We ran r2SCAN on Ti2AuZn6 intermetallic in Cmmm, orthorhombic and found that its sizes of spin moments (with spin-orbit coupling, Ti) is 0.35 μB.

We ran r2SCAN shifted to the HSE06 gap on Al2Ga3P3S3 in Pmm2, orthorhombic and found that its refractive index at long wavelengths is 2.56, its electronic permittivity is 6.56, its refractive index at 589 nm is 2.72, its birefringence at long wavelengths is 0.020, its birefringence at 589 nm is 0.032 and its onset of direct absorption at 1 per μm is 3.33 eV.

When lanthanum chromium molybdenum oxide (LaCrMoO6) in P-31c, trigonal is calculated with HSE06, the theoretical least direct gap is 2.75 eV.

When Ba3As2P4O16 in C2/c, monoclinic is calculated with r2SCAN, the field gradient Vzz (As) is -27.1 ×10²¹ V/m², the field gradient's asymmetry (As) is 0.12, the quadrupole coupling size (As) is 204 MHz and the highest NQR line (As) is 102 MHz.

We ran r2SCAN on KClO2 (potassium chlorite) in Cmcm, orthorhombic and found that its mean Bader charge (K) is 0.88 e, its mean Bader charge (Cl) is 0.94 e and its mean Bader charge (O) is -0.91 e.

When cesium ytterbium magnesium arsenide (Cs2YbMgAs2) in P-4m2, tetragonal is calculated with HSE06, the theoretical least direct gap is 1.32 eV, the theoretical band gap with spin-orbit coupling is 0.78 eV and the theoretical least direct gap with spin-orbit coupling is 0.80 eV.

When strontium bismuth gallium sulfide (SrBiGaS4) in P21/m, monoclinic is calculated with r2SCAN shifted to the HSE06 gap + SOC, the theoretical onset above band gap is 0.13 eV, the onset of direct absorption at 10 per μm is 2.40 eV, the direct absorption at 589 nm is 0.00 per μm and the efficiency of an ideal solar cell 0.5 μm thick by direct absorption is 17.6 %.

We ran r2SCAN on NiPtZn2 in Fm-3m and found that its sizes of spin moments (with spin-orbit coupling, Ni) is 0.35 μB and its net spin moment (with spin-orbit coupling) is 0.38 μB per formula unit.

When V4Al5 in I4/mmm is calculated with r2SCAN, the field gradient Vzz (V) is 1.63 ×10²¹ V/m², the field gradient's asymmetry (V) is 0.54, the quadrupole coupling size (V) is 2.05 MHz and the highest NQR line (V) is 0.425 MHz.

We ran r2SCAN+rVV10 on BaPtCl6 (barium hexachloroplatinate) in C2/c, monoclinic and found that its energy above hull is 0.0 meV/atom, its cohesive energy is 3.63 eV/atom, its density is 4.22 g/cm³ and its formation energy with spin-orbit coupling is -1.609 eV/atom. In the lab, BaPtCl6 (phase not stated) shows a formation enthalpy of -1.555 eV/atom (298 K).

We ran r2SCAN+U on Li7Fe5O12 in C2 and found that its electrons per atom (filled shells, Fe 3d) is 5.7, its band centre from the valence band top (filled shells, Fe 3d) is -5.73 eV, its electrons per atom (filled shells, O 2p) is 5.2 and its band centre from the valence band top (filled shells, O 2p) is -2.69 eV.

We ran r2SCAN on Zr4Co2In4Sn intermetallic in P2/m, monoclinic and found that its formation energy is -0.41 eV/atom.

When thallium barium uranium chloride (Tl2BaUCl8) in Pmmm, orthorhombic is calculated with r2SCAN+rVV10, the volume is 30.2 Å³/atom.

When gallium vanadium oxide (GaVO3) in P63/mmc, hexagonal is calculated with r2SCAN+U, the gap slope with pressure is -6.7 meV/GPa, the theoretical gap slope with log volume is 1.46 eV, the theoretical least direct gap slope with log volume is 1.46 eV, the log moment slope with log volume is 0.08 and the hydrostatic bulk modulus is 216 GPa.

When calcium tin ruthenium oxide (Ca2SnRuO6) in P21/c, monoclinic is calculated with r2SCAN, the electron density of states mass is 5.4 m_e, the effective density of conduction states at 300 K is 3.2e+20 per cm³, the distance to the next conduction band of its spin is 0.09 eV, the hole mass is 15 m_e, the hole density of states mass is 13 m_e and the effective density of valence states at 300 K is 1.2e+21 per cm³.

We ran r2SCAN+rVV10 on rhodium hafnium telluride (RhHfTe4) in P2/m, monoclinic and found that its resistivity times mean free path along worst axis is 150 ×10⁻¹⁶ Ω m².